Computed values

MACE-MPA-0 (machine-learned potential) predicts that a sheet of WTe2 has a mean in-plane Young's modulus of the sheet of 98.33 N/m.

PBE+U gives CuMnPO$_4$ [Cmcm] an energy of formation of -2.10 eV/atom.